Compound, System, Method, Remark, ⁷¹Ga quadrupolar coupling constant C_Q [MHz]
a-Ga-Zn-O (cation ratio Ga:Zn = 2:1), "Ga atom (bonded to 4 O; 2.73 Å from the defect) at an O vacancy (charge +2; the missing O was bonded to 3 Ga; nearest metals Ga at 2.7 Å, Ga at 2.7 Å, Ga at 3.3 Å, Zn at 3.3 Å and Ga at 3.3 Å)", HSE06 on r2SCAN geometries, such values missed their lab check; a learned potential made the glass, 32.7